Q: What does DFT-r2SCAN give for TiSi3O8 (C2/m, No. 12) (remark: doubtful)?
A: The electron effective mass is 2.54 m_0.

Q: What does PW91 give for Li4TeO5 (P-1, No. 2) (under biaxial strain of -3% in the (010) plane)?
A: The electron effective mass is 0.70 m_0.

Task: estimate the DFT-PBEsol result for magnesium phosphide (Ia-3, No. 206).
Answer: electron effective mass 0.32 m_0

Task: estimate the DFT-r2SCAN result for akimotoite (magnesium metasilicate) (P = 2.5 GPa).
Answer: electron effective mass 0.41 m_0

Q: What does DFT-PBEsol give for a 2D form of Mo3S4Se2?
A: The electron effective mass is 0.50 m_0.

Q: What does DFT-PBEsol give for cadmium aluminate (Fd-3m, No. 227) (lattice fixed to that of CdGa2O4)?
A: The electron effective mass is 0.26 m_0.

Q: What does DFT-r2SCAN give for a 2D form of NbWReS6 (in-plane ε_xx = ε_yy = +1.2%)?
A: The electron effective mass is 1.12 m_0.

Task: estimate the GFN1-xTB (tight binding) result for Ge3Si11 (Imm2, No. 44) (+3% [100] uniaxial strain) (remark: doubtful: the gap is so narrow that the bands may be inverted).
Answer: electron effective mass 0.37 m_0